{"compound": "PtAl₂ on Si (100)", "method": "r2SCAN meta-GGA", "interfacial energy γ [J m-2]": 0.98}
{"compound": "Ti₅Te₄ on β-Ga₂O₃ (001)", "method": "r2SCAN meta-GGA", "interfacial energy γ [J m-2]": -2.41}
{"compound": "Mo₃P on CdTe (001)", "method": "r2SCAN meta-GGA", "interfacial energy γ [J m-2]": 1.01}
{"compound": "Zr2Ni on AlN(0001)", "method": "r2SCAN meta-GGA", "interfacial energy γ [J m-2]": 1.53}